Calculated properties

| Compound | Symmetry | Case | Method | Plasma frequency of the conduction electrons [eV] |
|---|---|---|---|---|
| hexagonal Sr₂Pt₂SiP | #187 | wavelength: 633, thickness: 10 | r2SCAN, from the optical spectrum | 5.34 |
| orthorhombic Ba₂HgGe₂ | #65 | - | r2SCAN, from the optical spectrum | 3.50 |
| trigonal Pt₃Bi₄Te₂ | #157 | - | r2SCAN, from the optical spectrum | 4.88 |
| ZrIrBe | Pnma | wavelength: 450, thickness: 10 | PBEsol, from the optical spectrum | 3.71 |
| 3R-tantalum carbosulfide | - | - | r2SCAN, from the optical spectrum | 2.21 |
| orthorhombic Au₃InSb₂ | #63 | - | r2SCAN+rVV10, from the optical spectrum | 5.06 |
| trigonal Zr₂CCl₂ | #164 | - | r2SCAN+rVV10, from the optical spectrum | 2.82 |
| orthorhombic Li₂Pt₂ZnGe₂ | #25 | - | r2SCAN, from the optical spectrum | 6.90 |
| cubic NiAsP | #198 | - | r2SCAN, from the optical spectrum | 1.65 |
| H-phase Ti₂AlC | - | - | r2SCAN, from the optical spectrum | 3.96 |
| rhombohedral Na₂Li₂Cu₄S₅ | #166 | wavelength: 800, thickness: 10 | r2SCAN, from the optical spectrum | 3.01 |
| Y2NiTe6 | Amm2 | - | r2SCAN+rVV10, from the optical spectrum | 5.86 |
| rhombohedral NaLi₅Sn₂ | #160 | - | r2SCAN, from the optical spectrum | 4.36 |
| cubic AuSnSb | #198 | - | r2SCAN, from the optical spectrum | 3.11 |
| Sn12As2P7 | P3m1 | - | r2SCAN, from the optical spectrum | 3.75 |
| B1 columbium carbide | - | wavelength: 633, thickness: 10 | PBEsol, from the optical spectrum | 7.58 |
| orthorhombic SrAu₄Zn | #65 | - | r2SCAN+rVV10, from the optical spectrum | 6.37 |
| Li4Mg2Pt3Ge3 | P3m1 | - | r2SCAN, from the optical spectrum | 6.35 |
| cubic NiCu₃Be₄ | #229 | - | r2SCAN, from the optical spectrum | 8.36 |
| RbRh2As2 | I4/mmm | - | r2SCAN+rVV10, from the optical spectrum | 3.37 |
| orthorhombic HfBi | #63 | - | r2SCAN, from the optical spectrum | 2.40 |
| WC-type osmium monoboride | - | - | r2SCAN+rVV10, from the optical spectrum | 6.61 |
| cubic AgTcO₃ | #221 | - | r2SCAN, from the optical spectrum | 3.57 |
| hexagonal titanium diboride | - | - | r2SCAN, from the optical spectrum | 3.73 |
| LuReSi | Pnma | - | r2SCAN, from the optical spectrum | 2.30 |
| tetragonal BaCdTlH | #129 | wavelength: 633, thickness: 10 | r2SCAN, from the optical spectrum | 3.84 |
| Hf₂SnN MAX phase | - | - | r2SCAN+rVV10, from the optical spectrum | 5.72 |
| rhombohedral Li₃Ge | #166 | - | r2SCAN, from the optical spectrum | 3.61 |
| trigonal Y₂Se | #164 | - | r2SCAN, from the optical spectrum | 1.62 |
| YCCl | C2/m | wavelength: 633, thickness: 10 | r2SCAN+rVV10, from the optical spectrum | 3.92 |
| rhombohedral Li₂PtP | #160 | wavelength: 633, thickness: 10 | r2SCAN, from the optical spectrum | 5.90 |
| HfNiP | Pnma | - | r2SCAN, from the optical spectrum | 2.76 |